Computed values

Ga4Ba3O9 (space group P-1, no. 2) / HSE06 hybrid DFT / least vertical distance from the electrons' band to the next, near its edge, in HSE06, up to 5 eV 1.64 eV
Ge4Te3Se (space group P2/c, no. 13) / HSE06 hybrid DFT / least vertical distance from the electrons' band to the next, near its edge, in HSE06, up to 5 eV 0.01 eV